Sr2MnSnO6 in I4/m, under biaxial strain of +1.2% in the (001) plane by HSE06 => lattice constant a 5.574 Å, lattice constant c 7.835 Å, density 6.069 g/cm³, mean distance to the nearest neighbour 2.058 Å, shortest distance from O to its first shell of neighbours 1.888 Å, longest distance from O to its first shell of neighbours 2.056 Å
CsCl-type MnRh, under biaxial strain of +2.4% in the (110) plane by HSE06 => net moment 2.5 μB per atom
Al6SbAsTe4 in C2/m by r²SCAN => longitudinal speed of sound in a polycrystal 4.559 km/s, transverse speed of sound in a polycrystal 2.549 km/s, elastic Debye temperature 295.1 K
Rb2CaZnF6 in Fm-3m by PBEsol0 => computed smallest direct gap 8.905 eV